First-principles data

According to DFT (LDA), Co4Ni2Al3In3 (space group I4/mmm) has a density of electronic states g(E) within roughly 0.4 eV on either side of the Fermi level of 0.657 states/eV per atom, a near-E_F spin polarization of 1.65 % and a maximum spin magnetic moment on a single atom of 0.325 μ_B.